* ordered In0.75Al0.25As (space group P-43m, #215): HSE06 calculated direct gap Eg^dir 0.96 eV, calculated band gap with SOC 0.84 eV, density 5.17 g/cm^3, E_hull (compound itself excluded from the hull) 10 meV atom⁻¹
* Pt2Tm5Te2 (space group Cmce, #64): HSE06 density 10.92 g/cm^3, E_hull (compound itself excluded from the hull) -13 meV atom⁻¹
* Sc3BO6 (space group Cmc21, #36): G0W0 with the Bethe-Salpeter equation (from r2SCAN) calculated optical gap E_opt from G_0W_0 plus the Bethe-Salpeter equation 5.71 eV, lowest direct exciton energy (G0W0+BSE) 5.73 eV, calculated exciton binding energy included in the optical gap 0.71 eV
* RuZr6O (space group R-3, #148): r2SCAN red-green coordinate a* minus yellow-blue coordinate b* -1.9
* Pr2CaSi2 (space group P4/mbm, #127): r2SCAN modulus of rigidity 47 GPa, Young's modulus 112 GPa
* sodalite-type Al6Ca4O13: r2SCAN, quasi-harmonic to first order direction-averaged linear expansion coefficient αL(300 K) computed with the r2SCAN functional 1.5 ppm/K, r²SCAN mean coefficient of linear thermal expansion (CLTE) between 300 and 1000 K 3.1 ppm/K, r2SCAN-calculated mean Grüneisen constant at 300 K 0.23, (∂P/∂T)_V at 300 K (r2SCAN) 0.45 MPa/K
* TlMn2Cl6 (space group P-31m): r2SCAN+U+rVV10 mean atomic volume 25.7 Å³/atom
* ordered Mg0.2Hg0.8Te (space group I-4m2, #119): HSE06 calculated bandgap energy 0.49 eV